According to r²SCAN+rVV10, the reaction O-SiHCl2* + H2O + H2O → O-SiHCl(OH)* + HCl + H2O (co-reactant's ligand exchange; following O-H* + SiHCl3 → O-SiHCl2* + HCl; the grafted Si is bonded to one O of the surface) on α-cristobalite SiO2(101) with 4.9 single silanols per nm² (1.63 nm² cell) has a length of the new Si-O bond in the product of 1.63 Å.